Computed values

| crystal | functional | remark | result |
|---|---|---|---|
| a-Ta0.7Ti0.3O2.35/4H-SiC | r2SCAN with hybrid band edges | a learned potential made the glass; this method failed a lab check: barrier for electrons | conduction band discontinuity (Ta0.7Ti0.3O2.35 relative to 4H-SiC) -0.061 eV |
| TiAl3(001) on top of BaO(100) | r2SCAN+rVV10 | this method failed a lab check: work of separation | work of interfacial separation 1.72 J m⁻² |
| bilayer with MoxW1−xS2 (x = 0.5) on top of GeI2 | HSE06 with r2SCAN's spin-orbit shift | - | theoretical band gap of GeI2 2.665 eV; theoretical band gap of Mo0.5W0.5S2 2.051 eV |
| AgAl/a-ZrO2 | r2SCAN with HSE06 band edges | a learned potential made the glass; doubtful | p-type Schottky barrier 4.211 eV |
| Te(10-10) on top of CaP(10-10) | r2SCAN+rVV10 | - | work of interfacial separation 0.93 J m⁻²; minimum distance across the interface d_min 2.60 angstrom; dipole potential step across the interface 1.31 eV |
| TiSi2(010) [Cmcm] on top of RuAl(110) | r2SCAN+rVV10 | - | work of interfacial separation 4.38 J m⁻²; minimum distance across the interface d_min 2.28 angstrom; contact potential difference V_CPD 0.46 eV |
| HfSiS(001) on top of Cu2ZnSiS4(010) | r2SCAN+rVV10 | - | minimum distance across the interface d_min 2.32 angstrom; dipole potential step across the interface 0.15 eV |
| bilayer with PtSeTe on top of WTeSe | HSE06 with r2SCAN's spin-orbit shift | - | theoretical band gap of WTeSe 1.493 eV; theoretical band gap of PtSeTe 1.131 eV |
| Pnma GeSe(001) on Pnma YScO3(100) | r2SCAN+rVV10 with HSE06 band edges | - | VBM of GeSe relative to YScO3 3.15 eV; CBM of GeSe relative to YScO3 -1.82 eV |
| β-Ga2O3/β-Al0.75Ga1.25O3 on β-Al0.5In0.25Ga1.25O3(001) | a dielectric-dependent hybrid+SOC | - | CBM of β-Al0.75Ga1.25O3 relative to β-Ga2O3 0.619 eV; theoretical band gap of β-Ga2O3 4.972 eV; theoretical band gap of β-Al0.75Ga1.25O3 5.611 eV |
| AlxGa1−xAs (x = 0.125)/Ge1−xSnx (x = 0.0625) heterojunction on a (110) Al0.125Ga0.875As substrate | HSE06+SOC | this method failed a lab check: barrier for electrons | CBM of Ge0.9375Sn0.0625 relative to Al0.125Ga0.875As -0.132 eV |
| Pm-3m TaIr3(110) on R-3m B6As(10-11) | r2SCAN+rVV10 with HSE06 band edges | this method failed a lab check: a barrier's change between two metals on one substrate | n-type Schottky barrier 1.79 eV; p-type Schottky barrier 1.61 eV |
| a-AlO1.29N0.14/GaAs | r2SCAN with hybrid band edges | a learned potential made the glass; this method failed its lab check | conduction band discontinuity (AlO1.29N0.14 relative to GaAs) 2.132 eV; valence band discontinuity (hole barrier) 3.115 eV |
| β-AlGaO3/β-(AlxGa1−x)2O3 (x = 0.75) heterojunction on a (010) β-AlGaO3 substrate | a dielectric-dependent hybrid+SOC | this method failed a lab check: barrier for holes | VBM of β-AlGaO3 relative to β-Al1.5Ga0.5O3 0.115 eV |
| I4/m Ti5Se4(100) on Fm-3m PbS(110) | r2SCAN+rVV10 | this method failed a lab check: work of separation | work of interfacial separation 0.53 J m⁻² |
| bilayer with PtSTe on top of ZrS2 | HSE06 with r2SCAN's spin-orbit shift | unreliable, as it has next to no gap | theoretical band gap of ZrS2 1.981 eV; theoretical band gap of PtSTe 1.230 eV |
| HfN(100) on top of Mg2Ge(111) | r2SCAN+rVV10 | this method failed a lab check: work of separation | work of interfacial separation 1.07 J m⁻² |
| Pm-3m Fe4N(100) on Pnma BaI2(100) | r2SCAN+rVV10 | - | minimum distance across the interface d_min 2.69 angstrom; dipole potential step across the interface 0.28 eV |
| Pb in Ru | r2SCAN | - | concentration derivative of the stacking fault energy -48.663 mJ/m² per at.%; stacking fault energy of the pure metal 702.062 mJ/m²; volume change per solute atom 8.370 Å^3 |
| monolayer HfS2 on As(0001) | r2SCAN+rVV10 with HSE06 band edges | this method failed a lab check: a barrier's change between two contacts, against spectra | n-type Schottky barrier 0.241 eV; p-type Schottky barrier 1.813 eV |
| YScO3(001) with an AlInP2(100) [zincblende (110)] overlayer | r2SCAN+rVV10 with HSE06 band edges | - | VBM of AlInP2 relative to YScO3 2.34 eV; CBM of AlInP2 relative to YScO3 -1.77 eV |
| Rh(111) coating on LaInO3(001) | r2SCAN+rVV10 | - | interfacial distance 1.73 angstrom |
| TiSi2(021) [Cmcm] on top of La2Zr2O7(110) | r2SCAN+rVV10 | - | minimum distance across the interface d_min 1.68 angstrom; dipole potential step across the interface 2.15 eV |
| Zr3Ge(110) on top of rhombohedral MoS2(0001) | r2SCAN+rVV10 | - | minimum distance across the interface d_min 2.45 angstrom; dipole potential step across the interface -1.15 eV |
| Bi(0001) coating on Ta2C(0001) | r2SCAN+rVV10 | - | work of separation (WoS) 2.58 J m⁻²; equilibrium wetting angle θ_eq 0 deg; interfacial distance 2.36 angstrom |
| AlP(110) with a Gd2O3(110) overlayer | r2SCAN+rVV10 with HSE06 band edges | 4f levels left out | VBM of Gd2O3 relative to AlP -2.59 eV; CBM of Gd2O3 relative to AlP 0.53 eV |
| F-43m BeSe(110) on Pnma CaSc2O4(101) | r2SCAN+rVV10 | - | work of interfacial separation 0.73 J m⁻²; minimum distance across the interface d_min 1.52 angstrom; dipole potential step across the interface 1.63 eV |
| Ni(111) coating on ZnWO4(010) | r2SCAN+rVV10 | this method failed a lab check: a work of adhesion's change between two substrates | work of separation (WoS) 1.13 J m⁻²; work of adhesion (capped at twice the metal surface energy) 1.13 J m⁻²; equilibrium wetting angle θ_eq 123 deg |
| Mo(110) coating on BaWO4(101) | r2SCAN+rVV10 | this method failed a lab check: a work of adhesion's change between two substrates | work of separation (WoS) 0.68 J m⁻²; work of adhesion (capped at twice the metal surface energy) 0.68 J m⁻²; equilibrium wetting angle θ_eq 143 deg |
| F-43m AlAs(110) on P63/mmc MoSe2(0001) | r2SCAN+rVV10 | - | work of interfacial separation 0.24 J m⁻²; minimum distance across the interface d_min 3.45 angstrom; dipole potential step across the interface -0.07 eV |
| P21/m V2O5(001) on R-3m GeSb2Te4(0001) | r2SCAN+rVV10 | - | work of interfacial separation 0.36 J m⁻²; minimum distance across the interface d_min 2.91 angstrom; dipole potential step across the interface 2.50 eV |
| bilayer with Sb2Te2Se on top of PtSe2 | HSE06 with r2SCAN's spin-orbit shift | - | theoretical band gap of PtSe2 1.741 eV; theoretical band gap of Sb2Te2Se 0.762 eV |